| Crystal | Case | Method | Remark | Passivation reaction energy (negative if exothermic) exchanging atoms with N2 molecules and H2 molecules (Fermi level at mid-gap of Si) [eV] | Passivation reaction energy (negative if exothermic) from NH3, releasing H2 (Fermi level at mid-gap of Si) [eV] |
|---|---|---|---|---|---|
| regular Si-Si bond with added NH near the interface of Si4O5N2 on Si(001) | 1.0 Å on the silicon side of interface no. 1 | HISS | one site in one model; a lower structure may be missing; not checked against measurements | -2.08 | -0.85 |